According to r2SCAN, an O atom (bonded to 2 In and 1 Ga; 2.30 Å from the defect) at interstitial H (charge +1; as a hydroxyl; nearest metals In at 2.4 Å, In at 2.4 Å, In at 3.0 Å, Ga at 3.1 Å and Ga at 3.1 Å) in amorphous indium gallium oxide with an atomic In:Ga ratio of 2:1 (remark: such values missed their lab check; a learned potential made the glass) has a nuclear quadrupole coupling constant C_Q of ¹⁷O of 5.86 MHz and a ηQ of 0.38. According to HSE06 on r2SCAN geometries, an O atom (bonded to 1 Ga and 3 Zn at 1.90 to 2.10 Å) in amorphous indium gallium zinc oxide with an atomic ratio of In:Ga:Zn = 1:1:4 (no defects, quench #6) (remark: such values missed their lab check; a learned potential made the glass) has a nuclear quadrupole coupling constant C_Q of ¹⁷O of -2.11 MHz. According to HSE06 on r2SCAN geometries, an O atom (bonded to 1 In and 2 Ga; 3.39 Å from the defect) at an O vacancy (charge +2; the missing O was bonded to 2 Ga and 1 Zn; nearest metals Zn at 2.6 Å, Ga at 2.9 Å, Ga at 3.0 Å, Zn at 3.1 Å and Zn at 3.2 Å) in amorphous indium gallium zinc oxide with an atomic ratio of In:Ga:Zn = 1:1:2 (remark: such values missed their lab check; a learned potential made the glass; includes a lasting rearrangement of the glass) has a nuclear quadrupole coupling constant C_Q of ¹⁷O of 6.98 MHz. According to LAK on r2SCAN geometries, an O atom (neighbours In at 2.08 Å (which has 5 O), In at 2.18 Å (5 O), In at 2.27 Å (4 O), In at 2.35 Å (5 O); 2.91 Å from the defect) at an O vacancy holding two H (charge 0; as two H on metals; the missing O was bonded to 2 In and 1 Ga; nearest metals In at 1.8 Å, In at 2.1 Å, Ga at 2.9 Å, In at 3.2 Å and In at 3.5 Å) in amorphous indium gallium zinc oxide with an atomic ratio of In:Ga:Zn = 10:1:1 (remark: such values missed their lab check; a learned potential made the glass) has a nuclear quadrupole coupling constant C_Q of ¹⁷O of 2.15 MHz and a ηQ of 0.58. At the r2SCAN level, an O atom (bonded to 2 Ga and 1 Zn; to 1 In, 2 Ga and 1 Zn without the defect; 3.63 Å from the defect) at an O vacancy (charge +2; the missing O was bonded to 2 Ga and 1 Zn; nearest metals Ga at 1.6 Å, Ga at 2.4 Å, Zn at 2.7 Å, Ga at 3.0 Å and Ga at 3.5 Å) in amorphous In-Ga-Zn oxide (In:Ga:Zn = 1:4:1) (remark: such values missed their lab check; a learned potential made the glass; includes a lasting rearrangement of the glass) shows a nuclear quadrupole coupling constant C_Q of ¹⁷O of 4.97 MHz and a ηQ of 0.70. At the HSE06 on r2SCAN geometries level, an O atom (bonded to 1 In and 3 Zn; 2.11 Å from the defect) at an O vacancy (charge +2; the missing O was bonded to 4 Zn; nearest metals Zn at 2.0 Å, Zn at 2.1 Å, Zn at 2.3 Å, Zn at 2.5 Å and Zn at 3.5 Å) in amorphous indium zinc oxide with an atomic In:Zn ratio of 1:2 (remark: such values missed their lab check; a learned potential made the glass; includes a lasting rearrangement of the glass) shows a nuclear quadrupole coupling constant C_Q of ¹⁷O of 2.55 MHz. At the r2SCAN level, an O atom (neighbours Ga at 1.83 Å (which has 4 O), In at 2.09 Å (5 O), In at 2.18 Å (6 O); 2.47 Å from the defect) at an O vacancy with one H 2.6 Å away (charge -1; as H on metal; the missing O was bonded to 3 In; the metals nearest to the vacant site are In at 1.7 Å, In at 1.8 Å, In at 2.3 Å, In at 3.1 Å and Ga at 3.4 Å) in amorphous indium gallium zinc oxide with an atomic ratio of In:Ga:Zn = 2:1:1 (remark: such values missed their lab check; a learned potential made the glass; it may ionize in a larger cell; metals trap two of the electrons, and in HSE06 such forms are almost never as stable as charge +1) shows a nuclear quadrupole coupling constant C_Q of ¹⁷O of 4.85 MHz and a ηQ of 0.33. At the r2SCAN level, an O atom (bonded to 2 Ga and 1 Zn; 3.26 Å from the defect) at interstitial H (charge -1; as H on metal; nearest metals Zn at 1.7 Å, Zn at 1.7 Å, Ga at 2.6 Å, Ga at 3.0 Å and Zn at 3.6 Å) in amorphous indium gallium zinc oxide with an atomic ratio of In:Ga:Zn = 1:3:2 (remark: such values missed their lab check; a learned potential made the glass; usually not the lowest form at this charge) shows a nuclear quadrupole coupling constant C_Q of ¹⁷O of -3.76 MHz and a ηQ of 0.78. At the r2SCAN level, an O atom (bonded to 3 In and 1 Ga at 1.93 to 2.32 Å) in amorphous indium gallium oxide with an atomic In:Ga ratio of 3:1 (no defects, quench #5) (remark: such values missed their lab check; a learned potential made the glass) shows a nuclear quadrupole coupling constant C_Q of ¹⁷O of 2.72 MHz and a ηQ of 0.62. At the HSE06 on r2SCAN geometries level, an O atom (bonded to 2 In and 1 Zn; 2.72 Å from the defect) at interstitial H (charge -1; as a hydroxyl; nearest metals Zn at 2.5 Å, In at 2.6 Å, In at 2.9 Å, In at 2.9 Å and In at 3.0 Å) in amorphous indium zinc oxide with an atomic In:Zn ratio of 5:1 (remark: such values missed their lab check; a learned potential made the glass; it may ionize in a larger cell; metals trap two of the electrons, and in HSE06 such forms are almost never as stable as charge +1) shows a nuclear quadrupole coupling constant C_Q of ¹⁷O of 4.49 MHz. At the LAK on r2SCAN geometries level, an O atom (bonded to 1 In and 2 Ga; 2.60 Å from the defect) at an O vacancy (charge +2; the missing O was bonded to 2 In and 2 Ga; nearest metals Ga at 1.7 Å, Ga at 2.2 Å, In at 2.5 Å, In at 2.9 Å and Ga at 3.1 Å) in amorphous indium gallium oxide with an atomic In:Ga ratio of 1:5 (remark: such values missed their lab check; a learned potential made the glass; includes a lasting rearrangement of the glass) shows a nuclear quadrupole coupling constant C_Q of ¹⁷O of 5.43 MHz. At the r2SCAN level, an O atom (bonded to 2 In and 1 Ga; 2.79 Å from the defect) at an O vacancy with one H 2.6 Å away (charge -1; as H on metal; the missing O was bonded to 3 In; the metals nearest to the vacant site are In at 1.5 Å, In at 2.0 Å, In at 2.3 Å, Ga at 3.1 Å and Zn at 3.2 Å) in amorphous indium gallium zinc oxide with an atomic ratio of In:Ga:Zn = 2:3:1 (remark: such values missed their lab check; a learned potential made the glass; metals trap two of the electrons, and in HSE06 such forms are almost never as stable as charge +1) shows a nuclear quadrupole coupling constant C_Q of ¹⁷O of 4.40 MHz and a ηQ of 0.77.